rev-vdW-DF2 run on Ti7Cl16 (Pnnm) (remark: open d shells are described poorly without a U) finished: shortest Cl-Cl interatomic distance = 3.280 Å, minimum Cl-Ti distance = 2.343 Å, shortest Ti-Ti interatomic distance = 2.792 Å